Computed values

We ran DFT-r2SCAN on a neutral missing O atom in K1 O8 P2 Sb1 (space group No. 148) (site 18f at 0.02 0.38 0.88, O-rich) and found that its unrelaxed E_form is 4.79 eV and its change in net magnetisation is 0.0 Bohr magnetons. When a neutral missing Sr atom in Al4 Sr1 (space group No. 139) (Sr-rich) is calculated with DFT-r2SCAN, the unrelaxed E_form is 2.86 eV.